Compound  Space group  System  Method  Remark  Result
Na6CSe  P-6m2, #187  -  r²SCAN  doubtful: it includes the strain energy of another functional's geometry  heat of formation 0.04 eV atom⁻¹
ordered Sr0.5Ca0.5H2  Pmn21, #31  -  PET-OMat-S (machine-learned potential)  -  VRH shear modulus G 29.95 GPa; Hill-averaged Young's modulus 72.14 GPa; Hill-averaged Poisson ratio 0.204; longitudinal acoustic velocity (polycrystalline average) 5.446 km s⁻¹; aggregate shear-wave velocity V_S 3.320 km s⁻¹; elastic Debye temperature θ_D 459.4 K
Sn2Cu3Ag3  Pm, #6  +1.5% biaxial strain in the (001) plane  PET-OMAD-S (machine-learned potential)  -  strain energy 1.669 meV/atom; mean in-plane stress (negative in compression) 1.194 GPa
MoWB2  I41md  -  MACE-MPA-0 (machine-learned potential)  without LO-TO splitting  maximum zone-center phonon frequency (no LO-TO splitting) 627 cm-1
NiMnAsBr  P3m1, #156  -  revPBE  -  net magnetic moment μ 0.75 μB/atom
Na5RbS6  Amm2, #38  -  DFT-LDA  -  calculated band-gap energy 0.62 eV
Co2OS  P3m1, #156  -  GGA-PBE  -  DOS near E_F (about ±0.2 eV) 0.856 states/eV per atom; mean carrier speed at the Fermi energy 2.384 10⁵ m/s; spin polarization near E_F -5.70 %; largest on-site spin moment 1.775 μB
CeSb  Fm-3m, #225  -  SevenNet-0 (machine-learned potential)  -  atomic volume 32.4 A^3/atom